First-principles data

With PBE, we obtain for TaNbN2 [P-6m2] (+2% biaxial strain in the (0001) plane) a strain normal to the (0001) plane of -1.033 %.

With PBEsol, we obtain for ordered In0.25Ga0.75Sb [P3m1] (-3% biaxial strain in the (0001) plane) a strain normal to the (0001) plane of 1.494 %.

Calculations on WSnS3Se [P3m1] (-2% biaxial strain in the (0001) plane) with PBE+D3(BJ) yield a strain normal to the (0001) plane of 2.054 %.

With PBE+D3(BJ), we obtain for 1T-TiTe2 (+3% biaxial strain in the (0001) plane) a strain normal to the (0001) plane of -1.911 %.

Calculations on ordered In0.5Ga0.5Bi [R3m] (+1.6% biaxial strain in the (0001) plane) with LDA yield a strain normal to the (0001) plane of -1.150 %.

Calculations on InGa3Se3S [P3m1] (+2% biaxial strain in the (0001) plane) with PBE+D3(BJ) yield a strain normal to the (0001) plane of -1.385 %.

With r2SCAN+D3(BJ), we obtain for In4Ga4SSe7 [P3m1] (+0.75% biaxial strain in the (0001) plane) a strain normal to the (0001) plane of -0.409 %.

Calculations on GeSb2SeTe3 [R3m] (+0.8% biaxial strain in the (0001) plane) with rev-vdW-DF2 yield a strain normal to the (0001) plane of -0.871 %.

With rev-vdW-DF2, we obtain for GeScSbTe4 [R3m] (+1.6% biaxial strain in the (0001) plane) a strain normal to the (0001) plane of -1.550 %.

With PBE, we obtain for Ba2LaIrO6 [R-3] (-1.2% biaxial strain in the (0001) plane) a strain normal to the (0001) plane of 1.718 %.

With PBE, we obtain for hexagonal CuSe (+3% biaxial strain in the (0001) plane) a strain normal to the (0001) plane of -1.122 %.

Calculations on In2SeS [P-6m2] (+1.6% biaxial strain in the (0001) plane) with PBE+D3(BJ) yield a strain normal to the (0001) plane of -1.141 %.